Q: What does HSE06 give for Sb on Hf's site in HfZrO4 (space group Pc) (net spin 1 μB at charge 0 and 0 μB at charge -1) (remark: one charge is never the lowest (negative U))?
A: The transition level ε(0/-) measured from the VBM is 2.90 eV and the transition level ε(0/-) measured down from the CBM is 2.72 eV.

Q: What does r2SCAN give for P on Si's site next to Sc on Si's site in 4H-SiC (space group P63mc) (in its lowest form at each charge) (remark: one charge would lose its carrier to a band; not checked against measurements)?
A: The transition level ε(+/0) measured from the VBM is -0.06 eV, the pressure coefficient of the energy separation from the VBM up to the (+1/0) level is 2 meV/GPa and the pressure coefficient of the depth of the (+1/0) charge transition level below the conduction band edge is 0 meV/GPa.

Q: What does HSE06 give for a vacancy of O next to a vacancy of O in monoclinic HfO2 (space group P21/c) (on the O site with 4 Hf neighbours at a mean 2.20 Å and the O site with 4 Hf neighbours at a mean 2.20 Å, net spin 0 μB at charge 0 and 1 μB at charge -1, in a metastable form at charge 0)?
A: The transition level ε(0/-) measured from the VBM is 4.88 eV and the transition level ε(0/-) measured down from the CBM is 0.84 eV.